IrRh<sub>4</sub> (R-3m, No. 166), Pd replacing Rh (next to 3 Ir and 9 Rh), 1 in 28 by PET-OMat-S (machine-learned potential) → substitution energy E<sub>sub</sub> 0.33 eV
Ti<sub>2</sub>IrGe<sub>2</sub> (C2/m, No. 12), Sb replacing Ge (4-fold site), 1 in 12 by r2SCAN → substitution energy E<sub>sub</sub> 1.14 eV
V3P (Pm-3n), Cl substituting for P, 1 in 8 by LDA (remark: doubtful: it includes the strain energy of another functional's geometry) → substitution energy E<sub>sub</sub> 3.34 eV
LaAuS<sub>2</sub> (Pbcm, No. 57), As replacing S (5-fold site), 1 in 16 by r2SCAN+rVV10 (remark: doubtful: it includes the strain energy of another functional's geometry) → substitution energy E<sub>sub</sub> 2.72 eV